Formula & Space group & Case & Functional & Remark & D(E) averaged from about 0.2 eV below to about 0.2 eV above E$_{F}$ [states/eV per atom] \\
\hline
(0001) Co2 Mn1 surface & #164 & 17.8 Å thin film & r2SCAN & doubtful & 1.509 \\
(10-10) Co1 Re3 surface & #194 & 13.8 Å thin film & r2SCAN+rVV10 & - & 0.897 \\
(0001) lonsdaleite-type Sn surface & - & 11.4 Å film with H-terminated surfaces & PBEsol & doubtful & 0.022 \\
MoReS4 & Cm & - & PBE+D3(BJ) & - & 0.440 \\